Simulation summary

| Crystal | System | Functional | Remark | Result |
|---|---|---|---|---|
| HfO₂ | Sᵢ diffusion, monoclinic, doubly positive | HSE06 | this method missed its lab check | migration barrier (within the (1 0 0) plane) 2.50 eV |
| In₂O₃ | vacancy-mediated hafnium diffusion on the indium sublattice, bixbyite, doubly negative | r2SCAN | this method missed its lab check | migration barrier (in all three dimensions) 2.98 eV |